{"compound": "non-crystalline (SiO2)0.58(CaO)0.42", "method": "r²SCAN+rVV10", "remark": "a learned potential made the glass", "density (d) [g/cm³]": 2.737, "Young's modulus (Y) [GPa]": 73.8, "average cation coordination": 4.92, "mean bond length ⟨d⟩ [Å]": 2.027, "ΔEf [eV/atom]": -3.17}
{"compound": "amorphous Ti54Hf24Zr17Si5 oxide", "method": "r²SCAN+rVV10", "remark": "a learned potential made the glass", "density (d) [g/cm³]": 5.516, "Young's modulus (Y) [GPa]": 131, "average cation coordination": 5.91, "mean bond length ⟨d⟩ [Å]": 2.009, "ΔEf [eV/atom]": -3.44}